First-principles data

Ni2Pt (space group Cmcm, #63) was studied in r2SCAN, where its density of electronic states g(E) within roughly 0.4 eV on either side of the Fermi level equals 1.072 states/eV per atom, its spin polarization P close to the Fermi level equals -68.37 % and its maximum atom-resolved spin moment equals 0.823 μB.
Sn2GePb5 (space group P3m1, #156) (-0.75% axial strain in the [0001] direction) was studied in PBEsol, where its density of electronic states g(E) within roughly 0.4 eV on either side of the Fermi level equals 0.303 states/eV per atom, its E_strain equals 0.142 meV/atom and its uniaxial stress (tension positive) equals -0.336 GPa.